- Ca4LaAsTe4 (I4/m): r²SCAN+rVV10 ρ_calc 4.67 g/cm3, formation energy ΔE_cp relative to the most competing phases 46 meV atom⁻¹, cohesive energy per atom 4.48 eV/atom
- FeHfTe (F-43m): r2SCAN ρ_calc 11.03 g/cm3, formation energy ΔE_cp relative to the most competing phases 282 meV atom⁻¹, cohesive energy per atom 4.77 eV/atom
- Sr2Ca3V3O13 (P-3): r²SCAN+U ρ_calc 3.69 g/cm3, formation energy ΔE_cp relative to the most competing phases 7 meV atom⁻¹
- YThHfN3 (P3m1): r2SCAN ρ_calc 10.53 g/cm3, formation energy ΔE_cp relative to the most competing phases 49 meV atom⁻¹, cohesive energy per atom 6.98 eV/atom, D(E_F) 0.22 per eV per atom
- Be2AlPN4 (Pmn21): r²SCAN+rVV10 ρ_calc 3.28 g/cm3, cohesive energy per atom 5.64 eV/atom
- In3Al3SiS8 (P222): PBEsol ρ_calc 3.40 g/cm3, formation energy ΔE_cp relative to the most competing phases 49 meV atom⁻¹
- Zr4C3 (I4_132): r2SCAN ρ_calc 6.33 g/cm3, formation energy ΔE_cp relative to the most competing phases 1 meV atom⁻¹, cohesive energy per atom 7.45 eV/atom, D(E_F) 0.30 per eV per atom
- Nb2Ag2Hg7Pb5S4 (P3m1): PBEsol ρ_calc 10.90 g/cm3, D(E_F) 0.33 per eV per atom
- LaFeGe2O7 (C2): r2SCAN ρ_calc 4.92 g/cm3, formation energy ΔE_cp relative to the most competing phases 69 meV atom⁻¹, cohesive energy per atom 5.51 eV/atom
- As2Se2S (P2_1/m): r²SCAN+rVV10 ρ_calc 4.66 g/cm3, cohesive energy per atom 3.03 eV/atom
- CsAsSeS5 (Pmn2_1): r²SCAN+rVV10 ρ_calc 3.16 g/cm3, cohesive energy per atom 3.12 eV/atom
- ScHf9N12 (C2/m): r2SCAN ρ_calc 11.09 g/cm3, formation energy ΔE_cp relative to the most competing phases 18 meV atom⁻¹, cohesive energy per atom 7.31 eV/atom, D(E_F) 0.19 per eV per atom
- GdAl23TiSi5O48 (Pm): r2SCAN ρ_calc 3.81 g/cm3, cohesive energy per atom 6.42 eV/atom
- Na2(BH4)Br (I4_1/a): r²SCAN+rVV10 ρ_calc 2.27 g/cm3, formation energy ΔE_cp relative to the most competing phases -3 meV atom⁻¹, cohesive energy per atom 3.17 eV/atom
- CaPd3 (Pm-3m): r2SCAN ρ_calc 8.74 g/cm3, formation energy ΔE_cp relative to the most competing phases 49 meV atom⁻¹, cohesive energy per atom 4.12 eV/atom, D(E_F) 0.72 per eV per atom
- LiTlMgZnS4 (I-4): r²SCAN+rVV10 ρ_calc 4.05 g/cm3, formation energy ΔE_cp relative to the most competing phases 21 meV atom⁻¹, cohesive energy per atom 3.50 eV/atom
- Ba3WO6 (Fm-3m): r²SCAN+rVV10 ρ_calc 6.69 g/cm3, formation energy ΔE_cp relative to the most competing phases 117 meV atom⁻¹, cohesive energy per atom 6.09 eV/atom
- Cu(NO3)2 (cupric nitrate) (Cmc2_1): r²SCAN+U+rVV10 ρ_calc 2.75 g/cm3
- chalcopyrite magnesium silicon arsenide: r2SCAN ρ_calc 3.60 g/cm3, formation energy ΔE_cp relative to the most competing phases -21 meV atom⁻¹, cohesive energy per atom 3.45 eV/atom
- Li2BaAl2O2N2 (P4/m): r2SCAN ρ_calc 4.20 g/cm3, formation energy ΔE_cp relative to the most competing phases 244 meV atom⁻¹, cohesive energy per atom 4.83 eV/atom
- Y3Ge5Br (Cmcm): r²SCAN+rVV10 ρ_calc 6.00 g/cm3, formation energy ΔE_cp relative to the most competing phases 76 meV atom⁻¹, cohesive energy per atom 4.75 eV/atom, D(E_F) 0.32 per eV per atom
- Sr2Bi3FeO12 (P-1): r2SCAN ρ_calc 7.05 g/cm3, formation energy ΔE_cp relative to the most competing phases 94 meV atom⁻¹, cohesive energy per atom 4.22 eV/atom
- NaMgAs (P4/nmm): r2SCAN ρ_calc 2.96 g/cm3, formation energy ΔE_cp relative to the most competing phases -96 meV atom⁻¹, cohesive energy per atom 2.68 eV/atom
- La2Pt (Pnma): r2SCAN ρ_calc 9.04 g/cm3, formation energy ΔE_cp relative to the most competing phases 16 meV atom⁻¹, cohesive energy per atom 5.41 eV/atom, D(E_F) 1.01 per eV per atom
- Na16Lu8Bi8HTe32 (C2/m), no spin: r²SCAN+rVV10 ρ_calc 6.25 g/cm3, cohesive energy per atom 3.44 eV/atom, D(E_F) 0.161 per eV per atom
- Na3Cu4O8 (P-1): r2SCAN ρ_calc 4.24 g/cm3, formation energy ΔE_cp relative to the most competing phases 70 meV atom⁻¹, cohesive energy per atom 3.73 eV/atom, D(E_F) 0.34 per eV per atom
- Nb2SiTe4 (P2_1/c): r²SCAN+rVV10 ρ_calc 6.58 g/cm3, formation energy ΔE_cp relative to the most competing phases -25 meV atom⁻¹, cohesive energy per atom 4.62 eV/atom
- Al2TiO5 (aluminium titanate) (P-1): r2SCAN ρ_calc 4.05 g/cm3, formation energy ΔE_cp relative to the most competing phases 16 meV atom⁻¹, cohesive energy per atom 6.56 eV/atom; vs expt.: Al2TiO5 (orthorhombic, Cmcm): density = 3.67 g/cm³ (298 K)
- Au2Ti7N6 (P-3m1): r2SCAN ρ_calc 8.14 g/cm3, cohesive energy per atom 6.19 eV/atom, D(E_F) 0.53 per eV per atom
- HfNb3N6 (P2_1/m): r2SCAN ρ_calc 8.79 g/cm3, formation energy ΔE_cp relative to the most competing phases 23 meV atom⁻¹, cohesive energy per atom 6.71 eV/atom, D(E_F) 0.13 per eV per atom
- ZnMoO4 (zinc molybdate) (C2/m): r2SCAN ρ_calc 4.66 g/cm3, formation energy ΔE_cp relative to the most competing phases 14 meV atom⁻¹, cohesive energy per atom 5.05 eV/atom; vs expt.: ZnMoO4 (P-1): density = 4.34 g/cm³
- LaVO4 (P21/c): r2SCAN ρ_calc 5.04 g/cm3, formation energy ΔE_cp relative to the most competing phases 10 meV atom⁻¹, cohesive energy per atom 6.60 eV/atom